Fe5CoNi4, (110)-oriented film, about 8 Å thick ({310} on the underlying tetragonal axes), with Pd for the outermost Fe
functional: DFT-PBEsol
electron work function: 4.48 eV

Ag2GeS3 in Cmc21, In substituting for Ge, 1 in 6
functional: DFT-PBEsol
substitutional energy: 0.04 eV

(001)-oriented LiTiSi2O6 pyroxene surface, 9.9 Å film
functional: DFT-PBEsol
net magnetic moment μ: 0.00 μB per atom

Mg2Pt6B in Fm-3m, cubic, Ca-for-Mg substitution (Ca(Mg)), 1 in 8
functional: DFT (r2SCAN)
lattice constant a: 8.111 Å
average bond length at the dopant site (12 nearest neighbors): 2.928 Å
atomic volume change ΔΩ/Ω_0: 1.088 %

potassium dititanate in C2/m, monoclinic, N-for-O substitution (N(O)) (next to 1 Ti), 1 in 20
functional: DFT (r2SCAN)
total magnetic moment per cell: 1 μ_B
largest on-site spin moment: 0.640 μ_B

Ti3Ni4As4 in I-42m, tetragonal, Ge-for-As substitution (Ge(As)) (site 2 of 2), 1 in 12
functional: DFT-PBEsol
computed widest band gap in the vicinity of the Fermi level: 0.746 eV
computed HOMO-LUMO energy gap ΔE_HL: 0.000 eV

Y3Sb in P1, neutral H interstitial, 32-atom cell, Y-rich
functional: MACE-MPA-0 (machine-learned potential)
formation energy: -1.09 eV

Au2In2SnBi in R3m, rhombohedral, neutral Bi-on-In antisite (Bi(In)) (4-fold site), 24-atom cell
functional: TASK
electronic DOS in a window of about ±0.4 eV centered on the Fermi energy: 0.356 states/eV per atom

Ag2GaS3 in Cc, monoclinic
functional: hybrid DFT (HSE06)
electronic DOS in a window of about ±0.4 eV centered on the Fermi energy: 0.428 states/eV per atom

KPO2H2 in C2/c, monoclinic, neutral vacancy on the H sublattice (V(H)), 24-atom cell
functional: hybrid DFT (HSE06)
remark: doubtful: the result may have an error that comes from the set-up or the analysis
largest on-site spin moment: 0.128 μ_B

In3GaAl2N6 in C2, monoclinic, Cd-for-Al substitution (Cd(Al)), 1 in 8
functional: hybrid DFT (HSE06)
remark: doubtful: a missing or small moment may come from starting with too little spin, or none
substitutional energy: 6.10 eV

(100)-oriented PtAu surface in Cmmm, orthorhombic, 8.3 Å film
functional: DFT (r2SCAN)
γ_surf: 1.92 J/m²

Ba2PdAuAl4 in Amm2, orthorhombic, neutral vacancy on the Au sublattice (V(Au)), 32-atom cell
functional: MS0
electronic DOS in a window of about ±0.4 eV centered on the Fermi energy: 0.497 states/eV per atom

Rh3CoGa4 in P4/mmm
functional: DFT (r2SCAN)
net magnetic moment μ: 0.12 μB per atom

(0001)-oriented Sr3RhN3 surface in P6_3/m, hexagonal, 5.3 Å film
functional: hybrid DFT (HSE06)
remark: doubtful
computed band gap E_g: 0.31 eV

Cs2TiP2 in Ibam, orthorhombic, Nb-for-Ti substitution (Nb(Ti)), 1 in 6
functional: HSEsol
computed widest band gap in the vicinity of the Fermi level: 0.475 eV
computed HOMO-LUMO energy gap ΔE_HL: 0.475 eV
total magnetic moment per cell: 1 μ_B
largest on-site spin moment: 0.314 μ_B